cubic AgBa12Pd6 in Im-3 by DFT (r2SCAN) => Vzz(Ba) 4.56 ×10²¹ V/m², electric field gradient asymmetry η at the barium nucleus 0.84, Ba quadrupolar coupling constant CQ (absolute value) 26.0 MHz, highest-frequency Ba NQR line 14.4 MHz, Vzz(Pd) 7.55 ×10²¹ V/m², electric field gradient asymmetry η at the palladium nucleus 0.57
hexagonal Al2O4Sr in P63, mobile holes (h⁺) by HSE06 with spin–orbit coupling => maximum power factor divided by relaxation time at 600 K 6.1 ×10¹⁰ W/(m K² s), maximum power factor divided by relaxation time at 900 K 7.0 ×10¹⁰ W/(m K² s)
monoclinic Cr5HgSe8 in C2/m by DFT (r2SCAN) => Vzz(Hg) 3.05 ×10²¹ V/m², electric field gradient asymmetry η at the mercury nucleus 0.01, Hg quadrupolar coupling constant CQ (absolute value) 28.6 MHz, highest-frequency Hg NQR line 14.3 MHz
Ca2SnO4(010) covered by Cu3VSe4(110) by r2SCAN+rVV10 => W_sep 0.91 J m⁻², interface dipole barrier 2.77 eV
monoclinic F7SnY in P21/c, mobile electrons by HSE06 with spin–orbit coupling => absolute Seebeck coefficient S(T = 300 K) at doping level N = 1e+21 cm⁻³ -17 μV K⁻¹
CaIrAs in I41md, 193Ir Mössbauer spectrum by DFT (r2SCAN) => ΔEQ(Ir) -3.48 mm/s, Vzz(Ir) -20.4 ×10²¹ V/m², electric field gradient asymmetry η at the iridium nucleus 0.82
ferroelectric Al2BaO4, Va_O, Wyckoff 6c, x = 0.18, y = 0.68, z = 0.74 by r2SCAN with HSE06 band edges (remark: further charges may be stable) => (+1/+2) double donor level above the valence band 3.08 eV, (+1/+2) double donor level below the conduction band 2.73 eV, (0/+1) donor level above the valence band 3.38 eV, (0/+1) donor level below the conduction band 2.42 eV
monoclinic InNp2S6Tl3 in C2/m by r2SCAN+rVV10 => electric field gradient asymmetry η at the indium nucleus 0.11